1. (0001)-oriented alpha-quartz SiO2 surface (P3221), outermost layer O, subsurface Si, from the bulk band edges: r2SCAN ionisation energy 10.48 eV; vs measured: SiO2 (amorphous): ionisation energy 9.4 eV
2. (110)-oriented thiospinel CoRh2S4 surface (Fd-3m), outermost layer CoRhS2, subsurface S, from the bulk band edges: r2SCAN ionisation energy 5.65 eV
3. (1-11)-oriented C6H8Ag2N4O6S surface (P-1), outermost layer Ag (out of AgC2HSO), subsurface HN (out of HNO), O, CN, O (out of HNO), C2HSO (out of AgC2HSO) and 2 H, from the bulk band edges: HSE06 ionisation energy 6.48 eV
4. (100)-oriented ordered Cd0.5Zn0.5Se surface (P-4m2), outermost layer CdSe, subsurface ZnSe, from the bulk band edges: r2SCAN+rVV10 ionisation energy 5.83 eV
5. (001)-oriented SrV2O(PO4)2 surface (Pnma), outermost layer O, subsurface O and VO2P, from the bulk band edges: HSE06 ionisation energy 6.95 eV
6. (30-1)-oriented ordered CuBSe0.5S1.5 surface (C2), outermost layer S, subsurface Cu, from the bulk band edges: r2SCAN ionisation energy 5.27 eV
7. BeSe (P42/mnm), (110) surface, ending in half a plane of Be2Se2 over Be, from the bulk band edges: r2SCAN ionisation energy 6.16 eV
8. V(PO4)F (C2/c), (110) surface, ending in half a plane of V over O, from the bulk band edges: HSE06 ionisation energy 9.76 eV